| compound | space group | system | method | remark | equilibrium activation energy for diffusion by the V vacancy mechanism, relative to its most stable site (V-rich limit) [eV] | equilibrium E_a for V-vacancy-assisted diffusion from the ground-state site, N-rich [eV] |
|---|---|---|---|---|---|---|
| trigonal divanadium nitride | P-31m | Ir dissolved, rich limits set by the pure elements or spontaneous vacancies, ignoring other compounds | optB86b-vdW on r2SCAN geometries | the same calculation in r2SCAN missed its lab check | 5.02 | 3.37 |